unimolecular decomposition SnF<sub>2</sub>Br<sub>2</sub>⁻ → F + SnFBr<sub>2</sub>⁻ in vacuum | ωB97M-V//ωB97X-D3(BJ) (remark: not checked against measurements) | fragmentation energy at 0 K: 3.15 eV
monoclinic Ga<sub>2</sub>O<sub>3</sub>, tin dopant on a gallium site paired with an oxygen-site vacancy, charge +1, on the O site with 3 Ga at 1.84 to 1.94 Å and the Ga site with 4 O at 1.84 to 1.87 Å, atom: O with 2 Ga at 1.84 to 1.94 Å and 1 Sn at 2.05 Å, 2.0 Å from the defect | PBEsol ΔSCF on r²SCAN geometries (remark: such values missed their lab check) | oxygen 1s core-electron binding energy minus its value at the same site in the defect-free lattice: -0.07 eV | O 1s core-level binding energy shift relative to the average over O sites in the perfect crystal: 0.04 eV